crystal  symmetry  method  E_exf (RPA) [meV/Å²]
Mg₂In₂Te₅  P3̄m1  the RPA on parting layers (on PBEsol's orbitals, with r2SCAN+rVV10's spacing and relaxation)  12.6
LiNO₂·H₂O  P2₁/c  the RPA on parting layers (on PBEsol's orbitals, with r2SCAN+D4's spacing and relaxation)  30.0
Bi2TeS2  R3m  the RPA on parting layers (on PBEsol's orbitals, with r2SCAN+D4's spacing and relaxation)  19.7
MoSeS  P3̄m1  the RPA on parting layers (on PBEsol's orbitals, with r2SCAN+rVV10's spacing and relaxation)  21.3
orthorhombic GeS  -  the RPA on parting layers (on PBEsol's orbitals, with r2SCAN+rVV10's spacing and relaxation)  28.3
HfGe2F8  C2/m  the RPA on parting layers (on PBEsol's orbitals, with r2SCAN+D4's spacing and relaxation)  9.3
2H-MoS₂  -  the RPA on parting layers (on PBEsol's orbitals, with r2SCAN+D4's spacing and relaxation)  21.5
Ni-lizardite (Ni₃Si₂O₅(OH)₄)  -  the RPA on parting layers (on PBEsol's orbitals, with r2SCAN+U+rVV10's spacing and relaxation)  31.2